Calculated properties

MnV(P₂O₇)₂ [#1] by Boltzmann equation in r2SCAN+U → wave-like tunneling fraction of the lattice thermal conductivity at room temperature from the Boltzmann transport equation with r2SCAN+U 13.18 %, mean fractional linewidth ⟨Γ/ω⟩ at room temperature from the r2SCAN+U phonon Boltzmann equation 1.94 %
cubic perovskite SrMnO₃ by Boltzmann equation in r2SCAN+U → wave-like tunneling fraction of the lattice thermal conductivity at room temperature from the Boltzmann transport equation with r2SCAN+U 7.20 %, mean fractional linewidth ⟨Γ/ω⟩ at room temperature from the r2SCAN+U phonon Boltzmann equation 3.65 %
beta-VTeO₄ [#14] by Boltzmann equation in r2SCAN+U+rVV10 → wave-like tunneling fraction of the lattice thermal conductivity at room temperature from the Boltzmann transport equation with r2SCAN+U 5.62 %, mean fractional linewidth ⟨Γ/ω⟩ at room temperature from the r2SCAN+U phonon Boltzmann equation 1.44 %
CaCu₂V₂O₈ [#14] by Boltzmann equation in r2SCAN+U → wave-like tunneling fraction of the lattice thermal conductivity at room temperature from the Boltzmann transport equation with r2SCAN+U 30.94 %, mean relative phonon linewidth at room temperature (r2SCAN+U) 2.6 %
Sr₃Fe₂O₅ [#71] by Boltzmann equation in r2SCAN+U → wave-like tunneling fraction of the lattice thermal conductivity at room temperature from the Boltzmann transport equation with r2SCAN+U 8.93 %, mean fractional linewidth ⟨Γ/ω⟩ at room temperature from the r2SCAN+U phonon Boltzmann equation 2.96 %
Fe(SO₄)F [#15] by Boltzmann equation in r2SCAN+U → wave-like tunneling fraction of the lattice thermal conductivity at room temperature from the Boltzmann transport equation with r2SCAN+U 9.99 %, mean relative phonon linewidth at room temperature (r2SCAN+U) 3.0 %
BaGa₂O(PO₄)₂ [#5] by Boltzmann equation in r2SCAN+U → wave-like tunneling fraction of the lattice thermal conductivity at room temperature from the Boltzmann transport equation with r2SCAN+U 15.17 %, κL,max/κL,min at room temperature from the r²SCAN+U phonon BTE 3.59, lowest directional κL at room temperature (r2SCAN+U, phonon BTE) 0.94 W/m-K, mean fractional linewidth ⟨Γ/ω⟩ at room temperature from the r2SCAN+U phonon Boltzmann equation 3.29 %, mean phonon thermal conductivity κph at room temperature calculated using r2SCAN with a Hubbard U correction 2.15 W/m-K
VB₂O₄ [#15] by Boltzmann equation in r2SCAN+U+rVV10 → wave-like tunneling fraction of the lattice thermal conductivity at room temperature from the Boltzmann transport equation with r2SCAN+U 0.80 %, mean fractional linewidth ⟨Γ/ω⟩ at room temperature from the r2SCAN+U phonon Boltzmann equation 0.46 %
NaMn₃(CO₃)₄ [#155] by Boltzmann equation in r2SCAN+U → wave-like tunneling fraction of the lattice thermal conductivity at room temperature from the Boltzmann transport equation with r2SCAN+U 39.97 %, mean fractional linewidth ⟨Γ/ω⟩ at room temperature from the r2SCAN+U phonon Boltzmann equation 5.89 %
Cu(IO3)2 [P21] by Boltzmann equation in r2SCAN+U → wave-like tunneling fraction of the lattice thermal conductivity at room temperature from the Boltzmann transport equation with r2SCAN+U 20.51 %, mean fractional linewidth ⟨Γ/ω⟩ at room temperature from the r2SCAN+U phonon Boltzmann equation 3.54 %
NaV(HPO₄)(PO₄) [#7] by Boltzmann equation in r2SCAN+U → wave-like tunneling fraction of the lattice thermal conductivity at room temperature from the Boltzmann transport equation with r2SCAN+U 22.00 %, mean fractional linewidth ⟨Γ/ω⟩ at room temperature from the r2SCAN+U phonon Boltzmann equation 2.70 %
La₃Mo₂O₁₀ [#1] by Boltzmann equation in r2SCAN+U → wave-like tunneling fraction of the lattice thermal conductivity at room temperature from the Boltzmann transport equation with r2SCAN+U 16.84 %, mean fractional linewidth ⟨Γ/ω⟩ at room temperature from the r2SCAN+U phonon Boltzmann equation 2.97 %
FeVMoO₇ [#2] by Boltzmann equation in r2SCAN+U → wave-like tunneling fraction of the lattice thermal conductivity at room temperature from the Boltzmann transport equation with r2SCAN+U 36.00 %, mean fractional linewidth ⟨Γ/ω⟩ at room temperature from the r2SCAN+U phonon Boltzmann equation 5.80 %
K2Cu3Ge5O14 [P-1] by Boltzmann equation in r2SCAN+U → wave-like tunneling fraction of the lattice thermal conductivity at room temperature from the Boltzmann transport equation with r2SCAN+U 21.05 %, mean fractional linewidth ⟨Γ/ω⟩ at room temperature from the r2SCAN+U phonon Boltzmann equation 3.33 %
Cr3Ta8O24 [Pmm2] by Boltzmann equation in r2SCAN+U → wave-like tunneling fraction of the lattice thermal conductivity at room temperature from the Boltzmann transport equation with r2SCAN+U 9.94 %, mean fractional linewidth ⟨Γ/ω⟩ at room temperature from the r2SCAN+U phonon Boltzmann equation 2.10 %
Sr₂Co(SeO₃)₃ [#2] by Boltzmann equation in r2SCAN+U → wave-like tunneling fraction of the lattice thermal conductivity at room temperature from the Boltzmann transport equation with r2SCAN+U 27.65 %, mean relative phonon linewidth at room temperature (r2SCAN+U) 4.0 %